Simulation summary

According to HSE06, Ge_{Cd} in CdCN2 (space group R-3m) (substituted fraction x = 1/16) has a unit cell dimension a of 3.571 Å, a c lattice constant of 14.50 Å, a ⟨d_NN⟩ (dopant site, 6-fold coordination) of 2.400 Å and a change in cell volume per atom of 0.121 %.
According to PBEsol, Si_{As} in UAsSb (space group P4/nmm) (substituted fraction x = 1/8) has a unit cell dimension a of 4.082 Å, a c lattice constant of 8.164 Å, a ⟨d_NN⟩ (dopant site, 5-fold coordination) of 2.891 Å and a change in cell volume per atom of -0.483 %.